First-principles data

WSTe in No. 187, neutral interstitial H atom (Hᵢ), 24-atom supercell by r²SCANh (remark: doubtful) → calculated largest energy gap near the Fermi level 0.685 eV, total spin moment per cell 0.500 Bohr magnetons, maximum site-projected spin moment 0.102 Bohr magnetons
GeSi3C3Sn in C2, neutral Si-on-Sn antisite, 32-atom cell by HSEsol → calculated largest energy gap near the Fermi level 0.873 eV, calculated HOMO-LUMO gap 0.873 eV